Compound; Case; Theory; Remark; Result
bare Ru(0001); "reaction HfCl4 → HfCl3* + Cl* at a full inhibitor layer of thiophene (bound by thiophene → C4H4S*; 2.5 per nm²), 1.57 nm² cell, gas at 10 Pa"; transition-state theory on r²SCAN+rVV10; "not checked against measurements; an unconfirmed saddle; the product can fall back, so it assumes a further step that takes 1 s; with estimated vibrations"; "lg(r_net / s⁻¹) per site, competing pathways excluded, T = 150 °C 0.0; lg(r_net / s⁻¹) per site, competing pathways excluded, T = 250 °C -2.4; lg(r_net / s⁻¹) per site, competing pathways excluded, T = 350 °C -4.1"
reaction Al(Me-amd)(CH3)* → Al(Me-amd)* + CH3* on Al-terminated θ-CuAl2(001); Me-amd: N,N'-dimethylacetamidinate; harmonic transition-state theory on RPBE//rev-vdW-DF2; the barrier may be too low, as DFT didn't follow the whole path; "log10(k_f/s⁻¹) at 200 °C 7.4; log10(k_f/s⁻¹) at 300 °C 8.9; log10(k_f/s⁻¹) at 400 °C 9.9; log10 of the backward rate constant in site⁻¹ s⁻¹ at 300 °C and unit coverages 12.3"
AlH3(NMe3) adsorbed on bare NiSi(010), in the setting Pnma, whose b is the shortest axis; coverage 0.89 per nm², intact; r²SCAN+rVV10; "the thin slab distorts; the surface is metastable, as it has a lower form; at best metastable, as a reacted form is lower in r2SCAN+rVV10"; "net QTAIM charge of the adsorbate 0.29 e; ΔΦ_ads -2.12 eV"
AlCl3 on the clean rutile SnO2(110) surface; coverage 0.78 × 10¹⁴ cm⁻², molecular state; RPA+rSE@PBEsol//r²SCAN+rVV10; "not checked against measurements; partly dissociated, with a bond stretched by over 18%; depends on the slab's thickness; counts from the monomer, though the vapour can be largely dimers"; E_ad (negative values indicate attraction to the surface) -3.08 eV